First-principles data

| formula | space group | system | theory | remark | result |
|---|---|---|---|---|---|
| BaNi3 | R-3m | biaxially strained by -3% in the (0001) plane | PBEsol | - | electronic DOS in a window of about ±0.2 eV centered on the Fermi energy 0.868 states/eV per atom; average Fermi velocity 2.867 10⁵ m/s; total energy per atom referenced to zero strain 28.59 meV atom⁻¹; ⟨σ∥⟩ (tension positive) -8.354 GPa |
| SnBi4S7 | Cm | - | HSE06 | - | calculated smallest valence-to-conduction band gap at the same k-point 1.094 eV |
| Nb6Re7 | R-3m | - | PET-OMat-S (machine-learned potential) | - | stiffness matrix element C44 59.15 GPa; ν_VRH 0.371; longitudinal wave velocity of the polycrystalline aggregate 4.978 km s⁻¹; shear sound speed (polycrystalline) 2.252 km s⁻¹; elastic Debye temperature θD 294.1 K |
| Zr2PdNi3In2 | P-4m2 | - | PBEsol | - | electronic DOS in a window of about ±0.2 eV centered on the Fermi energy 0.747 states/eV per atom; shear modulus (VRH average) 51.47 GPa; Hill Young's modulus EH 139.2 GPa; stiffness matrix element C11 236.9 GPa; stiffness matrix element C12 95.96 GPa; stiffness matrix element C13 136.2 GPa |
| SrCaTiO4 | Cmcm | on the lattice of SrCaGeO4 | PBEsol | - | bulk modulus K 176 GPa |
| sodium hexafluorohafnate | P-31m | - | PBEsol | - | lowest zone-center optical phonon frequency (negative if imaginary) 73.81 cm-1; orientationally averaged electronic relative permittivity εr,∞ 2.061; static refractive index n(0) averaged over directions 1.435; optical anisotropy Δn (ne − no) 0.006 |
| C4H6N6O3 | C2/c | +2.4% biaxial strain parallel to (001), zero out-of-plane strain | HSE06+D3 | - | mean nearest-neighbour distance 1.144 Å; minimum distance from O to its nearest neighbors 0.990 Å; longest center-to-vertex distance in the O coordination polyhedron 1.352 Å |
| Sc3Pd | Cmcm | same cell size and shape as Sc3Ni | PBEsol | - | calculated bandgap energy 0.00 eV |
| Cd8SeS3Te4 | C2 | - | PBEsol | - | heat of formation -0.47 eV/atom |
| LaAlSe2 | Cm | - | r2SCAN | - | median optical transition energy 3.307 eV |
| HgMnBr6 | C2/m | - | r²SCAN+rVV10 | - | average Br-site bond length (first coordination sphere) 2.463 Å |
| ordered Zr0.2Ti0.8N | I4/mmm | - | rev-vdW-DF2 | doubtful: it includes the strain energy of another functional's geometry | heat of formation -1.94 eV/atom |
| CoNiSi2 | P21/m | - | LDA | - | electronic DOS in a window of about ±0.2 eV centered on the Fermi energy 0.379 states/eV per atom; spin polarisation of the electronic states near the Fermi level -26.37 %; maximum local spin moment 0.337 μB |
| Al5PtNi2 | I4/mmm | - | HISS | - | bulk modulus K 163 GPa |
| HfNb3C2P2 | P3m1 | - | HSE06 | - | heat of formation -1.04 eV/atom |
| BaAlO3 | Pm-3m | - | r²SCAN-L | - | electronic DOS in a window of about ±0.2 eV centered on the Fermi energy 1.000 states/eV per atom |